Computed values

At the DFT-r2SCAN level, NiSc₂Ge₃ [Cm] shows a C11 of 172 GPa, a C12 of 87.8 GPa, a C13 of 49.3 GPa, a C22 of 176 GPa, a C23 of 78.3 GPa and a C33 of 171 GPa. According to DFT-r2SCAN, Nb2V3Mo [R-3m] has a C11 of 296 GPa, a C12 of 156 GPa, a C13 of 162 GPa, a C33 of 317 GPa, a C44 of 71.7 GPa and a C14 of 7.1 GPa. At the DFT-r2SCAN level, In₄Ni₂La₃ [C2/m] shows a C11 of 112 GPa, a C12 of 55.1 GPa, a C13 of 34.8 GPa, a C22 of 102 GPa, a C23 of 51.0 GPa and a C33 of 96.6 GPa. According to DFT-r2SCAN, SnCu₃Se₃S [Cm] has a C11 of 108 GPa, a C12 of 41.5 GPa, a C13 of 61.4 GPa, a C22 of 112 GPa, a C23 of 60.1 GPa and a C33 of 92.5 GPa. According to DFT-r2SCAN, Cu₃Pd₃Mg₂ [Pmmm] has a C44 of 84.6 GPa, a C55 of 83.7 GPa and a C66 of 73.5 GPa. According to DFT-r2SCAN, V6Au2CN [P4/mmm] has a C11 of 398 GPa, a C12 of 97.6 GPa, a C13 of 85.1 GPa, a C33 of 399 GPa, a C44 of 117 GPa and a C66 of 118 GPa. At the r2SCAN+rVV10 level, C40H24S2 [P-1] shows a C45 of -1.5 GPa, a C46 of -0.8 GPa and a C56 of 0.2 GPa. At the DFT-r2SCAN level, Ga₂IrLa₅ [Pbam] shows a C44 of 26.9 GPa, a C55 of 23.1 GPa and a C66 of 18.0 GPa. According to DFT-r2SCAN, Pt₆SrB₄ [P-3m1] has a C11 of 197 GPa, a C12 of 180 GPa, a C13 of 116 GPa, a C33 of 450 GPa, a C44 of 32.4 GPa and a C14 of -1.8 GPa. According to DFT-r2SCAN, IrCa₇N₆ [Ibam] has a C11 of 189 GPa, a C12 of 52.3 GPa, a C13 of 44.7 GPa, a C22 of 208 GPa, a C23 of 52.0 GPa and a C33 of 136 GPa. According to DFT-r2SCAN, Sc₄Ge₂O [I4/mmm] has a C11 of 217 GPa, a C12 of 52.7 GPa, a C13 of 56.3 GPa, a C33 of 168 GPa, a C44 of 47.9 GPa and a C66 of 71.0 GPa. According to DFT-r2SCAN, Ni₂YAs₂ [I4/mmm] has a C11 of 214 GPa, a C12 of 67.8 GPa, a C13 of 97.9 GPa, a C33 of 179 GPa, a C44 of 64.3 GPa and a C66 of 35.5 GPa. At the DFT-r2SCAN level, zirconium dialuminide (ZrAl₂) [P6₃/mmc] shows a C11 of 257 GPa, a C12 of 47.6 GPa, a C13 of 63.5 GPa, a C33 of 233 GPa and a C44 of 101 GPa. At the DFT-r2SCAN level, AgPd₂Y [P4/mmm] shows a C11 of 153 GPa, a C12 of 91.1 GPa, a C13 of 103 GPa, a C33 of 167 GPa, a C44 of 34.5 GPa and a C66 of 22.3 GPa. At the DFT-r2SCAN level, Mo₄V₂Nb₅ [C2/m] shows a C46 of -21.1 GPa. At the DFT-r2SCAN level, TaSrBaN₃ [C2/c] (remark: elastically unstable) shows a C46 of -18.4 GPa.